Simulation summary

| Compound | System | Method | Remark | Equilibrium trap charge state with the Fermi level at E_v of Al0.25Ga0.75N [e] | Stable defect charge state at E_F = E_C of Al0.25Ga0.75N [e] |
|---|---|---|---|---|---|
| Al vacancy near the interface of Si3N4 on the polar faces of Al0.25Ga0.75N | 1.4 Å into Al0.25Ga0.75N from interface 2, N-face Al0.25Ga0.75N (000-1) / Si3N4, 4-fold N coordination | TASK | one site in one model; shallow levels aren't counted; includes a wider rearrangement of the stack | 3 | -3 |
| N_O near the interface of the SiO2-capped polar faces of Al0.25Ga0.75N | within amorphous SiO2, 1.1 Å from interface 1 (Al0.25Ga0.75N (0001), metal face, against SiO2), site bound to 1 Al + 1 Si | TASK | one site in one model; shallow levels aren't counted | 2 | -1 |